Calculated properties

Compound; Symmetry; Case; Functional; Remark; Result
zinc-blende indium(III) phosphide; No. 216; Be_In-P_In complex, global-minimum configuration found for each charge state; HSE06; -; "formation energy change ΔE_form of the defect in charge state 0 for a -1.5% hydrostatic change in cell volume -245 meV; formation energy change ΔE_form of the defect in charge state 0 for a +1.5% hydrostatic change in cell volume 229 meV; formation energy shift for q = 0 under -2% in-plane biaxial strain on (001), energetically preferred orientation -325 meV; formation energy shift for q = 0 under +2% in-plane biaxial strain on (001), energetically preferred orientation 262 meV; E_form(ε = -1%) − E_form(ε = 0), uniaxial σ ∥ [110], q = 0, lowest-energy orientation -107 meV; E_form(ε = +1%) − E_form(ε = 0), uniaxial σ ∥ [110], q = 0, lowest-energy orientation 30 meV"
(001)-oriented anatase TiO2 after surface hydroxylation (4.7 × 10¹⁴ terminal OH groups/cm²); -; "C atom (in C2H6Al; bonded to 3 H and Al; C-Al 1.97 Å) of the adsorbed product of the step O-H* + AlMe3 → O-AlMe2* + CH4, surface coverage 0.78 nm⁻²"; HSE06 ΔSCF on r²SCAN+rVV10 geometries; "not checked against measurements; the real surface's full reconstruction is left out; the product may have lower forms"; shift in C 1s binding energy from that of C bonded to 3 H and Al in gaseous trimethylaluminum (TMA) -1.07 eV
gaseous AlH(OMe); -; name: hydrido(methoxo)aluminium; binary-encounter-Bethe (BEB) theory on G0W0 levels//ωB97X-D3(BJ); not checked against measurements; "total electron ionization cross section at 10 eV 0.339 Å²; total electron ionization cross section at 12 eV 0.767 Å²; total electron ionization cross section at 15 eV 1.85 Å²; total electron ionization cross section at 20 eV 3.81 Å²; total electron ionization cross section at 30 eV 6.39 Å²; total electron ionization cross section at 50 eV 8.29 Å²"
amorphous In-Ga-Zn-O (In:Ga:Zn = 2:3:1); -; "O atom (bonded to 1 In, 1 Ga and 1 Zn; 3.60 Å from the defect) at an O vacancy holding one H (charge +1; as H on metal; the missing O was bonded to 1 In and 2 Ga; nearest metals Ga at 1.6 Å, In at 2.5 Å, Ga at 2.8 Å, Ga at 2.8 Å and In at 3.2 Å)"; r2SCAN; "not checked against measurements; a learned potential made the glass; includes a lasting rearrangement of the glass; without the cell's charged background, about 0.2 eV higher per unit of positive charge; with the core hole its sign may differ"; "O 1s XPS binding energy shift (initial-state approximation) referenced to the mean of all O sites in the defect-free film -0.68 eV; initial-state O 1s core-level binding energy shift relative to the same atom in the defect-free structure 0.11 eV"
Sn_4/C54-TiSi2(001) (bare); -; energetically best mounded or standing shape; r²SCAN+rVV10; "the thin slab distorts; the surface is metastable, as it has a lower form"; "shortest intracluster Sn–Sn distance 2.87 Å; nearest-neighbour distance to surface Si 2.61 Å; cluster net charge from Bader analysis -0.44 e; net Hirshfeld spin moment of the cluster 0.0 μ_B; E_adh, frozen free-cluster reference (positive = bound) 7.20 eV"
bare Al(111); -; ordered monolayer of the alkyne C12H5F17 (R-C≡CH → RCC* + ½ H2, R = 1H,1H,2H,2H-perfluorodecyl), 2.9 molecules per nm², 1 per cell; rev-vdW-DF2; not checked against measurements; bare-substrate work function 4.24 eV
BN; F-43m; Ni on B's site, net spin 2 μB at charge +1 and 3 μB at charge 0; r²SCAN + one-dimensional multiphonon theory with HSE06 coupling; such values missed their lab check badly, and real capture can be far faster; hole capture cross-section σp at 300 K via direct multiphonon emission, defect charge q = 0 before capture 8e-15 cm²
C; Fd-3m; N on C's site next to interstitial H, charge +1, C3v symmetry; HSE06 at r²SCAN's lattice; -; d(H–N) at the defect 1.071 Å
amorphous InGaZnO4; -; "Ga atom (bonded to 4 O; 3.78 Å from the defect) at an O vacancy holding one H (charge -1; as H on metal; the missing O was bonded to 1 In, 1 Ga and 1 Zn; nearest metals Ga at 1.7 Å, Zn at 1.7 Å, In at 2.4 Å, Ga at 2.6 Å and In at 2.9 Å)"; HSE06 on r²SCAN geometries; "such values missed their lab check; a learned potential made the glass; it may ionize in a larger cell; metals trap two of the electrons, and in HSE06 such forms are almost never as stable as charge +1"; NQCC C_Q for Ga-71 31.8 MHz
the reaction Hf(N(CH3)2)3(NH2)* → Hf(N(CH3)2)3(NH)* + H* on Hf/N-terminated HfN(100); -; -; r²SCAN+rVV10//rev-vdW-DF2; the same calculation in rev-vdW-DF2 missed its lab check; activation energy from the adsorbed reactant 1.30 eV
Si-N cleavage reaction in silicon nitride wet etching by aqueous H2F3⁻ (model cluster Si(NH2)2(OH)-NH2); -; 3 extra explicit H2O, [etchant] = 1 M, associative pathway; LC-ωPBE-D3(BJ)/SMD//B3LYP-D4; this method missed its lab check; "ΔGRC relative to isolated reactants (T = 25 °C) -2.0 kJ/mol; Gibbs free energy of the first transition state (Si-F bond formation) relative to the separated reactants at 25 °C 12.9 kJ/mol; Gibbs free energy of the first intermediate (adduct) relative to the separated reactants at 25 °C -41.5 kJ/mol; second-intermediate free energy referenced to the free reactants (adduct, 25 °C) -37.7 kJ/mol; Gibbs energy of the Si–N cleavage transition state (TS2) at 25 °C measured from the reactants at infinite separation -18.4 kJ/mol; ΔGPC relative to isolated reactants (T = 25 °C) -90.6 kJ/mol"
pre-reaction complex for the gas-phase abstraction reaction CoH(PF3)4 + CH3 → Co(PF3)4 + CH4; -; multiplicity: doublet; ωB97M-V//ωB97X-D3(BJ); not checked against measurements; 298 K enthalpy referenced to the isolated reactants -6.7 kJ/mol
freestanding Al2O3 thin film with (001) surfaces and 6 cation layers derived from the bulk θ structure (C2/m); -; indexed on a 11.8 × 2.9 × 5.6 Å cell, 2×1 supercell, 2 O per face each replaced by 2 F, per 34 Å² cell; r²SCAN on r²SCAN+rVV10 geometries; not checked against measurements; formation energy of the F-substituted slab from the clean slab and HF with loss of H2O, per O replaced by 2 F (negative if favourable) -3.050 eV
gas-phase dissociative electron attachment e⁻ + Zr(OMe)4(SMe2) → Zr(OMe)3(SMe2) + OCH3⁻; -; -; ωB97M-V//ωB97X-D3(BJ); not checked against measurements; 0 K thermochemical limit for the reaction 3.35 eV
one F atom on a suspended h-BN monolayer with a B-centred tetravacancy (the B and its three nearest neighbours removed); -; as landed; r²SCAN+rVV10; bonds of the sheet break open; "out-of-plane distance from the sheet's midplane 1.34 Å; Bader charge q on the F atom -0.87 e; magnetic moment in the PAW sphere of F 0.04 μ_B; shortest distance between the guest F and the B atoms of the sheet 1.37 Å; largest shift in position of a sheet atom 0.62 Å; net magnetic moment 1 μ_B"
Ga vacancy near the interface of a HfO2 layer on a GaAs(110) substrate; -; GaAs side of interface 2, 5.0 Å in, lower GaAs (110) face against HfO2, 4 As first neighbours; HISS; "one site in one model; a metastable level in HSE06; the defect moves or rebonds away from this site; a broken-symmetry spin state; the same calculation in HSE06 missed its lab check"; Fermi level position above the GaAs VBM where the stable charge state changes between 0 and -1 0.18 eV
aqueous [Ru(C2O4)2(OH)(H2O)]²⁻; -; "octahedral, doublet, ligand bound by 4 carboxyl O; ligand, in any protonation state: oxalate"; B3LYP-D4/C-PCM with no outer waters; -; "O–H bond length of the H with the most positive partial charge 0.972 Å; zero point energy EZP 240.9 kJ/mol; coordination number of Ru 6"
intermediate in the aqueous oxidation of the Si-Si bond of SiF3-Si(SiH3)(GeH3)2 (a cluster model of SiGe) by H2O2; -; "3 further explicit waters, etchant at 1 mol/L, multistep oxidation; at this point: adduct"; B3LYP-D4/C-PCM; -; "Si–Si distance to the leaving group 2.358 Å; internuclear separation R(Si–O) of the new bond 1.801 Å; entering group–reaction centre–leaving group bond angle 86 °"
SiH2(NEt2)2 adsorbed on bare β-Si3N4(0001); -; coverage 0.67 per nm², intact; rev-vdW-DF2//r²SCAN+rVV10; "not checked against measurements; partly dissociated, with a bond stretched by over 18%; the surface is metastable, as it has a lower form; at best metastable, as a reacted form is lower in r2SCAN+rVV10"; adsorption energy, defined as E(adsorbate/surface) − E(surface) − E(free adsorbate) -4.23 eV
shorted MIM capacitor with a wurtzite GaN(0001) layer and SrIrO3(001) electrodes (IrO2 termination); -; 8 cation planes thick, cubic perovskite SrIrO3 strained to fit the film, single domain, at the interface that the polarization points away from; r²SCAN+rVV10; "not checked against measurements; an electrode reconstructed; an interface reacted"; "areal density of N-N bonds 1.3 per nm²; shortest length of N-N bonds 1.40 Å; mean length of N-N bonds 1.40 Å"
clean InAs(001)-β2(2×4); -; reaction H2S(g) → SH* + H* (dissociative adsorption) at the two atoms of one dimer (bare As and bare As), the dimer is a top one, 2.96 nm² cell; transition-state theory on HSE06-D3(BJ)//r²SCAN+rVV10; "r2SCAN+rVV10 missed its lab check on barriers; the saddle may be that of another motion"; "log₁₀ of the rate of crossing the barrier from the gas, per free site, in s⁻¹, at p = 1 Torr and T = 400 °C -2.5; log₁₀ of the rate of crossing the barrier from the gas, per free site, in s⁻¹, at p = 1 Torr and T = 550 °C -1.6; log₁₀ of the rate of crossing the barrier from the gas, per free site, in s⁻¹, at p = 1 Torr and T = 700 °C -0.9; log₁₀ of the first-order rate constant for crossing the barrier from an intermediate, in s⁻¹, at 400 °C 0.8; log₁₀ of the first-order rate constant for crossing the barrier from an intermediate, in s⁻¹, at 550 °C 2.9; log₁₀ of the first-order rate constant for crossing the barrier from an intermediate, in s⁻¹, at 700 °C 4.3"
tetragonal germanium oxide; -; N_O center, spin magnetic moments of 0 and 1 μB in charge states +3 and +2, respectively; HSE06; "it has rearranged away from the named sites; one charge is never the lowest (negative U); the same atoms are lower as another defect; a lower electronic state was found; from an extrapolated curve; such values missed their lab check"; energy released on relaxing charge state +2 from the equilibrium geometry of charge state +3 to its own 5.06 eV
amorphous Ga-Zn oxide (Ga:Zn = 1:1); -; "O atom (bonded to 2 Ga and 1 Zn; 2.67 Å from the defect) at an O vacancy (charge +2; the missing O was bonded to 1 Ga and 2 Zn; nearest metals Ga at 2.3 Å, Zn at 2.4 Å, Zn at 2.9 Å, Ga at 2.9 Å and Ga at 3.1 Å)"; HSE06 on r²SCAN geometries; "such values missed their lab check; a learned potential made the glass"; ¹⁷O quadrupolar coupling constant C_Q 7.03 MHz
V_O with 2 added H near the a-La2O3/a-SiO2 interface; -; in the amorphous SiO2, 6.0 Å away from interface 1; HISS; "one site in one model; one charge is only metastable; the same calculation in HSE06 missed its lab check"; ε(+1/0) − E_VBM, a-La2O3 -0.61 eV